DFT results

Calculations on KOs2O8 in P-1 with r²SCAN+rVV10 yield an average Bader charge of K of 0.91 e, an average Bader charge of Os of 2.72 e and an average Bader charge of O of -0.79 e. Calculations on RhV2S4 in C2/m with r²SCAN yield an average Bader charge of Rh of 0.54 e, an average Bader charge of V of 1.45 e and an average Bader charge of S of -0.86 e. With r²SCAN, we obtain for Na2C2 in Immm an average Bader charge of Na of 0.85 e and an average Bader charge of C of -0.85 e. With r²SCAN+rVV10, we obtain for CaSn2S5 in Pmmn an average Bader charge of Ca of 1.54 e, an average Bader charge of Sn of 1.59 e and an average Bader charge of S of -0.94 e. Calculations on La3Mg3Ir2Au in P-62m with r²SCAN yield an average Bader charge of La of 1.32 e, an average Bader charge of Mg of 1.38 e, an average Bader charge of Ir of -2.51 e and an average Bader charge of Au of -3.08 e. Calculations on InMoS2 in P63/mmc with r²SCAN+rVV10 yield an average Bader charge of In of 0.24 e, an average Bader charge of Mo of 1.28 e and an average Bader charge of S of -0.76 e. Calculations on Sc2GeO5 in C2/c with r²SCAN yield an average Bader charge of Sc of 2.13 e, an average Bader charge of Ge of 2.49 e and an average Bader charge of O of -1.35 e. Calculations on C12H18N4O2 in C2/c with r²SCAN+rVV10 yield an average Bader charge of C of 0.46 e, an average Bader charge of H of 0.11 e, an average Bader charge of O of -1.21 e and an average Bader charge of N of -1.29 e. With r²SCAN, we obtain for Mg3Au5 in P4/mmm an average Bader charge of Mg of 1.63 e and an average Bader charge of Au of -0.98 e. Calculations on LaCoAl in C2/m with r²SCAN yield an average Bader charge of La of 1.12 e, an average Bader charge of Co of -1.63 e and an average Bader charge of Al of 0.52 e. Calculations on ZnSe2O5 in Pbcn with r²SCAN yield an average Bader charge of Zn of 1.45 e, an average Bader charge of Se of 2.10 e and an average Bader charge of O of -1.13 e. Calculations on GaCr5Se8 in F-43m with r²SCAN yield an average Bader charge of Ga of 1.08 e, an average Bader charge of Cr of 1.20 e and an average Bader charge of Se of -0.89 e. With r²SCAN, we obtain for Rb2Co2PdS4 in C2/m an average Bader charge of Rb of 0.82 e, an average Bader charge of Co of 0.61 e, an average Bader charge of Pd of 0.20 e and an average Bader charge of S of -0.77 e. Calculations on Sr2Mg3H10 in C2/m with r²SCAN yield an average Bader charge of Sr of 1.53 e, an average Bader charge of Mg of 1.66 e and an average Bader charge of H of -0.81 e. Calculations on KYb(CO3)2 in C2/c with r²SCAN yield an average Bader charge of K of 0.89 e, an average Bader charge of Yb of 2.26 e, an average Bader charge of C of 2.37 e and an average Bader charge of O of -1.32 e. Calculations on CuSbO3F in P-1 with r²SCAN+U yield an average Bader charge of Cu of 1.30 e, an average Bader charge of Sb of 3.09 e, an average Bader charge of O of -1.21 e and an average Bader charge of F of -0.75 e. Calculations on C16H12N2O2 in P-1 with r²SCAN+rVV10 yield an average Bader charge of C of 0.25 e, an average Bader charge of H of 0.10 e, an average Bader charge of O of -1.25 e and an average Bader charge of N of -1.32 e. With r²SCAN, we obtain for Ni6ZnGa5 in Cmmm an average Bader charge of Ni of -0.33 e, an average Bader charge of Zn of 0.29 e and an average Bader charge of Ga of 0.34 e. Calculations on CsZnCl3 in C2/m with r²SCAN+rVV10 yield an average Bader charge of Cs of 0.88 e, an average Bader charge of Zn of 1.15 e and an average Bader charge of Cl of -0.68 e. Calculations on V3RuRh2 in Cmmm with r²SCAN yield an average Bader charge of V of 1.07 e, an average Bader charge of Ru of -1.05 e and an average Bader charge of Rh of -1.08 e. With r²SCAN, we obtain for Au3In2Bi in Cmcm an average Bader charge of Au of -0.65 e, an average Bader charge of In of 0.74 e and an average Bader charge of Bi of 0.48 e. With r²SCAN, we obtain for ordered PdIn0.2Al0.8 in P4/mmm an average Bader charge of Pd of -1.57 e, an average Bader charge of In of 0.51 e and an average Bader charge of Al of 1.84 e. With r²SCAN, we obtain for Ti2Nb3Ru in P63/mmc an average Bader charge of Ti of 1.15 e, an average Bader charge of Nb of -0.13 e and an average Bader charge of Ru of -1.93 e. With r²SCAN+rVV10, we obtain for Ba5GeBr5 in C2/m an average Bader charge of Ba of 1.31 e, an average Bader charge of Ge of -2.19 e and an average Bader charge of Br of -0.87 e. Calculations on Hf5Ge4 in Pnma with r²SCAN yield an average Bader charge of Hf of 1.32 e and an average Bader charge of Ge of -1.65 e. Calculations on Ca5Au6Si4 in Cm with r²SCAN yield an average Bader charge of Ca of 1.42 e, an average Bader charge of Au of -1.11 e and an average Bader charge of Si of -0.11 e. With r²SCAN, we obtain for CoCrS3 in P21/m an average Bader charge of Co of 0.80 e, an average Bader charge of Cr of 1.36 e and an average Bader charge of S of -0.72 e. With r²SCAN, we obtain for La2Ir4Ge3As in P-4m2 an average Bader charge of La of 1.64 e, an average Bader charge of Ir of -1.01 e, an average Bader charge of Ge of 0.28 e and an average Bader charge of As of -0.09 e. Calculations on C6H8O4 in P-1 with r²SCAN+rVV10 yield an average Bader charge of C of 0.67 e, an average Bader charge of H of 0.09 e and an average Bader charge of O of -1.19 e. With r²SCAN, we obtain for Sc2RhCuAl4 in Amm2 an average Bader charge of Sc of 1.54 e, an average Bader charge of Rh of -3.86 e, an average Bader charge of Cu of -2.70 e and an average Bader charge of Al of 0.87 e. Calculations on Cs2PbZnO4 in I-4 with r²SCAN yield an average Bader charge of Cs of 0.84 e, an average Bader charge of Pb of 1.86 e, an average Bader charge of Zn of 1.31 e and an average Bader charge of O of -1.21 e. With r²SCAN+rVV10, we obtain for Ba2BiAlSe5 in Cmc21 an average Bader charge of Ba of 1.46 e, an average Bader charge of Bi of 1.16 e, an average Bader charge of Al of 2.18 e and an average Bader charge of Se of -1.25 e.